Calculated properties

BaRhIrZn (R3m)
functional: r²SCAN
Bader partial charge averaged over Ba sites: 1.29 e
Bader partial charge averaged over Rh sites: -0.54 e
Bader partial charge averaged over Ir sites: -0.91 e
Bader partial charge averaged over Zn sites: 0.15 e

potassium sodium silver chloride (K4Na3AgCl8) (R-3m)
functional: r2SCAN+rVV10
Bader partial charge averaged over K sites: 0.84 e
Bader partial charge averaged over Na sites: 0.88 e
Bader partial charge averaged over Ag sites: 0.61 e
Bader partial charge averaged over Cl sites: -0.83 e

Ba2GaAsTe5 (Pnma)
functional: r2SCAN+rVV10
Bader partial charge averaged over Ba sites: 1.43 e
Bader partial charge averaged over Ga sites: 0.62 e
Bader partial charge averaged over As sites: 0.13 e
Bader partial charge averaged over Te sites: -0.72 e

rubidium silver hafnium telluride (RbAgHfTe3) (P21/m)
functional: r2SCAN+rVV10
Bader partial charge averaged over Rb sites: 0.79 e
Bader partial charge averaged over Ag sites: 0.05 e
Bader partial charge averaged over Hf sites: 1.86 e
Bader partial charge averaged over Te sites: -0.90 e

Mo(SO4)2 (P-1)
functional: r2SCAN+U+rVV10
Bader partial charge averaged over Mo sites: 2.43 e
Bader partial charge averaged over S sites: 4.02 e
Bader partial charge averaged over O sites: -1.31 e

Li2PtTeO6 (Pnn2)
functional: r²SCAN
Bader partial charge averaged over Li sites: 0.91 e
Bader partial charge averaged over Pt sites: 1.67 e
Bader partial charge averaged over Te sites: 3.34 e
Bader partial charge averaged over O sites: -1.14 e

Sr-La-Pt compound SrLaPt10 (Pmmm)
functional: r²SCAN
Bader partial charge averaged over Sr sites: 1.48 e
Bader partial charge averaged over La sites: 1.81 e
Bader partial charge averaged over Pt sites: -0.33 e

Ca-Mg-Zn compound CaMg3Zn3 (P63/m)
functional: r²SCAN
Bader partial charge averaged over Ca sites: 1.32 e
Bader partial charge averaged over Mg sites: 1.20 e
Bader partial charge averaged over Zn sites: -1.64 e

Ti3Pd4Au (Pmma)
functional: r²SCAN
Bader partial charge averaged over Ti sites: 1.35 e
Bader partial charge averaged over Pd sites: -0.85 e
Bader partial charge averaged over Au sites: -0.66 e

Ta-Mo-Fe compound Ta3MoFe2 (P4/mmm)
functional: r²SCAN
Bader partial charge averaged over Ta sites: 0.74 e
Bader partial charge averaged over Mo sites: -0.63 e
Bader partial charge averaged over Fe sites: -0.79 e

Rb2In2(Te4O10)(TeO3)2 (P-1)
functional: r²SCAN
Bader partial charge averaged over Rb sites: 0.90 e
Bader partial charge averaged over In sites: 2.05 e
Bader partial charge averaged over Te sites: 2.32 e
Bader partial charge averaged over O sites: -1.24 e

Ca-Mg-Au compound CaMg5Au2 (Immm)
functional: r²SCAN
Bader partial charge averaged over Ca sites: 1.42 e
Bader partial charge averaged over Mg sites: 1.15 e
Bader partial charge averaged over Au sites: -3.58 e